DFT results

HSE06 on r²SCAN geometries gives an O atom (bonded to 3 Ga and 1 Zn at 1.93 to 2.10 Å) in amorphous InGaZnO4 of low density (4.75 g/cm³) (defect-free, quenched sample 2) (remark: such values missed their lab check; a learned potential made the glass; the sign means little, as η is near 1) a C_Q(¹⁷O) of -1.71 MHz.